First-principles data

## Ag1 Al3 in Pm-3m
SCAN results
calculated bandgap energy: 0.0 eV